Calculated properties

DFT (r2SCAN) predicts that ScPd2 (space group I4/mmm) has an average volume per atom of 16.7 Å³ per atom.
r2SCAN+rVV10 predicts that hexagonal BeNaAs (space group P-6m2) has a G-modulus of 32.4 GPa and an E of 79.6 GPa.
DFT (r2SCAN) gives YbZn2Al2 (space group I4/mmm) a ρ of 6.47 g/cc, a formation energy ΔE_cp relative to the most competing phases of -50 meV/atom, an energy of cohesion of 2.82 eV per atom and a DOS at the Fermi level of 0.54 per eV per atom.
rev-vdW-DF2 gives trigonal Sc2TlAsS2 (space group P-3m1) a magnetization M of 0.00 Bohr magnetons per atom.
r2SCAN+U gives triclinic VOsF6 (space group P-1) an E_f of -2.34 eV per atom.
r2SCAN+U+rVV10 gives monoclinic MnFeO5P (space group C2/c) a maximum on-site magnetic moment of 4.16 μ_B, a magnetization of 0.00 T and an E(lowest non-FM order) − E(FM) of -120.5 meV per magnetic atom.
DFT (r2SCAN) predicts that VRe2Mn (space group Fm-3m) has a ρ of 14.48 g/cc, an energy of cohesion of 5.89 eV per atom and a DOS at the Fermi level of 0.614 per eV per atom.
DFT (r2SCAN) gives orthorhombic In4Rh2Zr5 (space group Pbam) a ρ of 8.23 g/cc, a formation energy ΔE_cp relative to the most competing phases of -37 meV/atom, an energy of cohesion of 5.09 eV per atom and a DOS at the Fermi level of 0.27 per eV per atom.
DFT-PBE predicts that LaPt2B (space group P6222) (no spin) has a B_0 of 129 GPa.
DFT-PBE predicts that orthorhombic WTa2B5 (space group Amm2) has a ρ of 12.65 g/cc, a formation energy ΔE_cp relative to the most competing phases of 10 meV/atom, an energy of cohesion of 7.57 eV per atom and a DOS at the Fermi level of 0.19 per eV per atom.
r2SCAN+U gives tetragonal FeZnLiF6 (space group P4_2nm) an average volume per atom of 11.0 Å³ per atom.
DFT (r2SCAN) predicts that tetragonal TiSc2Si (space group I-4) has an E_f of -0.46 eV per atom.